First-principles data

Hf$_2$Co$_3$NiSi$_4$ (space group #115); r²SCAN; magnetic moment per atom 0.1 μB/atom
C$_{14}$H$_{24}$N$_2$NiO$_{15}$P$_4$ (space group #15), at 2 GPa; HSE06; magnetic moment per atom 0.0 μB/atom